Simulation summary

* D022 Al$_3$Ta (I4/mmm): r²SCAN+rVV10//rev-vdW-DF2 enthalpy of formation at 298 K (harmonic approximation) -0.363 eV per atom
* CdCl2-type CoCl2 (R-3m): r²SCAN+rVV10//rev-vdW-DF2 (remark: not checked against measurements; open d shells are described poorly without a U) heat of formation at 298 K from solid cobalt and Cl$_2$ gas at 1 bar, with harmonic phonons -1.095 eV per atom
* VCl$_3$ (R$\bar{3}$): r²SCAN+rVV10//rev-vdW-DF2 (remark: not checked against measurements; has imaginary modes; open d shells are described poorly without a U) heat of formation at 298 K from solid vanadium and Cl$_2$ gas at 1 bar, with harmonic phonons -1.685 eV per atom
* Ru2Si3 (Pbcn): r²SCAN+rVV10//rev-vdW-DF2 enthalpy of formation at 298 K (harmonic approximation) -0.629 eV per atom
* V6C5 (P3112): optB88-vdW//rev-vdW-DF2 (remark: not checked against measurements) enthalpy of formation at 298 K (harmonic approximation) -0.631 eV per atom
* anti-ReO3 Cu$_3$N: RPBE//rev-vdW-DF2 (remark: not checked against measurements) heat of formation at 298 K from solid copper and N$_2$ gas at 1 bar, with harmonic phonons 0.343 eV per atom
* hexagonal NbSi$_2$: r²SCAN+rVV10//rev-vdW-DF2 enthalpy of formation at 298 K (harmonic approximation) -0.562 eV per atom
* ScI$_3$ (R$\bar{3}$): rev-vdW-DF2 (remark: not checked against measurements) heat of formation at 298 K from solid scandium and I2 gas at 1 bar, with harmonic phonons -1.569 eV per atom